Computed values

Within HISS, Sc on Ce's site in ceria (CeO2) (space group Fm-3m) (net spin 1 μB at charge 0 and 0 μB at charge -1) (remark: such values missed their lab check) is found to have a Franck–Condon shift dFC in charge state 0, from the geometry of charge state -1 of 1.26 eV, a Huang–Rhys S of the final charge state 0 after a vertical transition at the geometry of charge state -1 of 45, an effective vibrational quantum ħΩ at charge 0 along the generalized coordinate Q between charge states 0 and -1 of 25 meV, a Franck–Condon shift dFC in charge state -1, from the geometry of charge state 0 of 1.62 eV, a Huang–Rhys S of the final charge state -1 after a vertical transition at the geometry of charge state 0 of 54 and an effective vibrational quantum ħΩ at charge -1 along the generalized coordinate Q between charge states 0 and -1 of 28 meV.